First-principles data

crystal; symmetry; case; functional; remark; result
gaseous LaCl3(OH2)⁺; -; doublet, cation of: aquatrichlorolanthanum; ωB97X-D3(BJ); -; "charge on the La atom from Hirshfeld population analysis (HPA) 1.03 e; minimum Hirshfeld atomic charge q(Cl) -0.24 e; most positive Hirshfeld charge on a single Cl atom -0.04 e; Hirshfeld charge on the aqua ligand 0.28 e; Hirshfeld spin density on La 0.01; minimum Hirshfeld spin population on any Cl atom 0.00"
O_i defect in amorphous In-Ga-Zn oxide, cation ratio In:Ga:Zn = 1:1:4; -; at a site where it rests at charge 0 as a peroxide ion, with O bonded to Zn at 2.02 Å, Zn at 2.06 Å, In at 2.62 Å, and O bonded to Zn at 2.03 Å, Zn at 2.05 Å, Zn at 2.10 Å; HISS; "a learned potential made the glass; not checked against measurements, and a related check on crystals missed; a single hole may be bound too weakly; one site in one model"; "(−/0) CTL below the CBM 0.69 eV; (2−/−) CTL below the CBM 1.36 eV; (−/0) CTL above the VBM 2.59 eV; (2−/−) CTL above the VBM 1.92 eV"
pristine RuAl (110) facet; -; "F atom (in F3Si; bonded to Si, and to Ru of the surface) of reacted SiF4 (split into F3Si (on Ru) and F (on Al and Ru)), coverage 1.00 per nm²"; RPBE ΔSCF on r2SCAN+rVV10 geometries; "its lab check passed, but had no case like this; other products may be lower"; F 1s XPS peak position on a Fermi-referenced binding-energy scale calibrated with one measured line 685.14 eV
amorphous InGaZnO4 (cooled at 3 K/ps); -; "O atom (bonded to 3 In; 2.48 Å from the defect) at interstitial H (charge -1; as H on metal; nearest metals Zn at 1.6 Å, Zn at 1.9 Å, In at 2.5 Å, Zn at 2.7 Å and In at 2.8 Å)"; LAK on r2SCAN geometries; "such values missed their lab check; a learned potential made the glass; usually not the lowest form at this charge; includes a lasting rearrangement of the glass"; ¹⁷O quadrupole coupling C_Q (eQV_zz/h) 4.74 MHz
interstitial O2 in amorphous In-Ga-O (In:Ga = 1:1); -; at a site beside a void where it rests at charge 0 as a triplet O2 molecule, with O bonded to In at 2.43 Å, and O bonded to In at 2.42 Å; DD-PBE0; "a learned potential made the glass; not checked against measurements, and a related check on crystals missed; one site in one model"; "(2−/0) CTL below the CBM 0.94 eV; (−/0) CTL below the CBM 1.34 eV; (2−/−) CTL below the CBM 0.55 eV"
the reaction Ru(CH2CHCHCH2)(CO)3(g) + 11 N2O(g) → Ru(s) + 7 CO2(g) + 3 H2(g) + 11 N2(g); -; -; r2SCAN+rVV10//rev-vdW-DF2; this method missed its lab check, putting depositions too far uphill; "electronic energy change of the reaction, ΔE -27.13 eV; Gibbs free energy of reaction at 200 °C and 1 bar partial pressure of each gas -33.86 eV; Gibbs free energy of reaction at 300 °C and 1 bar partial pressure of each gas -35.06 eV; Gibbs free energy of reaction at 400 °C and 1 bar partial pressure of each gas -36.28 eV"
SiH2(NHtBu)2 adsorbed on Ge(100)-(2×1), with one H on each dimer atom; -; coverage 0.39 per nm², intact; ωB97M-V//r2SCAN+rVV10; not checked against measurements; electronic adsorption energy ΔE_ads, exothermic negative -0.67 eV
Lu-doped polar orthorhombic Hf0.5Zr0.5O2 (Pca2₁) with Lu on 6.25% of cation sites and charge-compensating vacancies on 1.56% of O sites; -; (001) film at +2% biaxial strain, one quasi-random Hf15Zr15Lu2O63 cell; r2SCAN+rVV10; -; "volume per cation 34.70 Å³; mean polar shift of the anions from ideal fluorite positions 0.253 angstrom; half the trace of the in-plane stress tensor (tensile positive) 8.2 GPa"
amorphous Si3N4 with 4.3 NH2 and 4.3 NH per nm²; -; inhibitor layer of hexanethiol (bound by HexSH → C6H13S* + H*, opening a bond of the surface), 1.16 nm² cell, 0.9 molecules per nm²; r2SCAN+rVV10; "one patch of a glass that a learned potential made; sensitive to the site; the slab has a lower form; this layer may not form"; "van der Waals surface coverage 0.44; largest pinhole diameter 5.6 angstrom; average height of each molecule's highest atom above the surface 3.8 angstrom"
the gas-phase dissociative electron attachment e⁻ + InH2(SiMe3) → InH2 + SiMe3⁻; -; -; B2GP-PLYP-D3(BJ)//ωB97X-D3(BJ); not checked against measurements; Eth (thermochemical, 0 K) 1.94 eV
wurtzite Zn0.67Mg0.33O with Be on 8.33% of the cation sites; -; stress-free, one quasi-random Zn28Mg16Be4O48 cell; HSE06; not checked against measurements; thickness-extensional coupling factor squared, k_t² 10.8 %
GeSi3; P-4m2; interstitial O, an ordered alloy, with the pure elements as reservoirs; rev-vdW-DF2 with HSE06 band edges; "a lower state may be missing; not checked against measurements"; "formation energy (EF = Eg/2) -2.72 eV; preferred defect charge q with the electron chemical potential at mid-gap 0.00 e"
alpha-Al2O3; -; substitutional phosphorus impurity at the aluminum site (P_Al), charge -1, spin 1/2, about C3 symmetry, nucleus: P with 3 O at 1.88 to 1.90 Å, part of the defect and with the most spin; r2SCAN on HSE06 geometries; -; net unpaired spin inside the atomic Voronoi polyhedron 0.667 electrons
organosilicate glass (SiCOH) with one methyl group to three Si (modelled as Si30C10O55H30); -; one NO molecule, at one cell's bottleneck, in a ring of 12 Si and 12 O atoms, centred 1.24 Å from the nearest atom of the undisturbed glass, closest contact O to H 2.21 Å; PBE0-D3(BJ) on r2SCAN+rVV10 geometries; "not checked against measurements; the glass is a bond-switching model; the search can miss sites where the gas takes an electron or reacts; the top is approximate, as no saddle converged"; "Ea for permeation (highest transition state on the easiest route through the glass vs. the free gas) 0.48 eV; migration energy Em (deepest site to the peak of the lowest-barrier path across the glass) 0.72 eV"
clean β2(2×4)-reconstructed GaAs(001); -; reaction H2O(g) → OH* + H* (dissociative adsorption) at the two atoms of one dimer (bare As and bare As), the dimer is a top one, 2.55 nm² cell; rev-vdW-DF2//r2SCAN+rVV10; not checked against measurements; "adsorption energy prior to reaction, negative for binding -0.67 eV; reaction energy ΔE, separated reactants → product 1.06 eV"
clean, step-free C40 TaSi2(10-11) surface terminated by Si; -; cut with its top layer 0.50 Å above the next (Si/Ta) layer, primitive surface cell; PBEsol + Boltzmann transport; the same calculation in r2SCAN missed its lab check on pure metals; "fraction of drift momentum lost in surface scattering, 1 - p (0 if specular) 0.583; Δρ·d per surface, thick-film limit, averaged over current directions 23.08 μΩ cm nm; surface-scattering contribution to the resistivity–thickness product per surface, thick-film limit, current along [1-210] 16.27 μΩ cm nm; surface-scattering contribution to the resistivity–thickness product per surface, thick-film limit, current along [10-1-2] 29.83 μΩ cm nm; unrelaxed 1 − p, with p the Fuchs specularity parameter (0 for specular reflection) 0.575; surface-scattering contribution to the resistivity–thickness product per surface, thick-film limit, for fully diffuse scattering (p = 0) 39.60 μΩ cm nm"
alpha-quartz GeO2; P3_121, no. 152; substitutional titanium impurity at the germanium site (Ti_Ge); DD-RSH-CAM; this charge state isn't settled; "Ti–O nearest-neighbour bond length for charge +4 1.71 angstrom; displacement of Ti from the lattice site in charge state +4 2.13 angstrom; Ti–O nearest-neighbour bond length for charge 0 1.78 angstrom; displacement of Ti from the lattice site in charge state 0 0.05 angstrom"
CoH(PF3)3 on Co(0001); -; -; rev-vdW-DF2; some starts fell apart, so it may be short-lived; "Bader charge on the adsorbate (net) -0.60 e; Δφ on adsorption at 1.33 nm² per adsorbate 0.33 eV; wavenumber of the stiffest harmonic adsorbate mode 1018 cm⁻¹"
gas-phase reaction Ti(NHtBu)(OMe)3 → Ti(NH2)(OMe)3 + Me2C=CH2; -; -; transition-state theory on CCSD(T)//PBE0-D3(BJ); not checked against measurements; "base-10 logarithm of the high-pressure limiting rate constant (in s⁻¹) at 200 °C -18.6; base-10 logarithm of the high-pressure limiting rate constant (in s⁻¹) at 300 °C -12.9; base-10 logarithm of the high-pressure limiting rate constant (in s⁻¹) at 400 °C -9.0"
(110)-oriented SrTiO3/BaZrO3 perovskite superlattice; -; 1 and 1 cation planes in turn, stress-free, space group Fmm2, pseudocubic axes a ≤ b; GGA-PBEsol; not checked against measurements; "a-axis lattice constant 4.020 angstrom; length of lattice vector b 4.020 angstrom; c-axis lattice constant 4.129 angstrom; V per formula unit 66.74 Å³; average cation–anion–cation bond angle between linked octahedra 168.4 degrees; maximum absolute deviation of the lattice angles α, β, γ from 90° 0.1 degrees"
gas-phase dissociation C6HF5 → C6HF4 (SMILES Fc1[c]cc(F)c(F)c1F) + F; -; parent molecule: pentafluorobenzene; B2GP-PLYP-D3(BJ)//ωB97X-D3(BJ); not checked against measurements; bond strength (BDE, 0 K) 5.28 eV
otherwise clean Si(001)-2×1, with one C atom just under the site; -; reaction Cl* + H* → HCl(g) (recombinative desorption) at the two atoms of one dimer (Si-Cl and Si-H), 2.36 nm² cell; r2SCAN+rVV10; not checked against measurements; overall reaction energy, products separated 3.12 eV
Sn_2 cluster supported on a WSe2 monolayer; -; lowest form found, unreacted with the surface; HSE06+D3(BJ)//r2SCAN+rVV10; the same calculation in r2SCAN+rVV10 missed its lab check; "cluster binding energy per atom vs. separated adatoms on the surface (positive = bound) 0.85 eV; detachment energy of one atom to an isolated adatom 1.71 eV; Eb/n relative to isolated gas-phase atoms (positive = bound) 2.06 eV"
3R-MoS2; -; hydrogen interstitial (H_i), with the pure elements as reservoirs; rev-vdW-DF2 with HSE06 band edges; "a lower state may be missing; not checked against measurements"; "formation energy (EF = Eg/2) 1.40 eV; preferred defect charge q with the electron chemical potential at mid-gap 1 e"